Simulation summary

formula & case & theory & remark & share of the carriers on layer 1 from the bottom with 0.3×10¹³ electrons per cm² & share of the carriers on layer 2 from the bottom with 0.3×10¹³ electrons per cm² & share of the carriers on layer 3 from the bottom with 0.3×10¹³ electrons per cm² & share of the carriers on layer 4 from the bottom with 0.3×10¹³ electrons per cm² & share of the carriers on layer 1 from the bottom with 1×10¹³ electrons per cm² & share of the carriers on layer 2 from the bottom with 1×10¹³ electrons per cm² \\
\hline
a 4-layer stack of MoS2 in AbA BcB AbA BcB stacking & sites lettered from the bottom, anions in capitals, doped by two symmetric gates, carriers at 300 K, atoms held fixed & rev-vdW-DF2 with spin-orbit coupling & not checked against measurements & 0.17 & 0.29 & 0.40 & 0.14 & 0.20 & 0.27 \\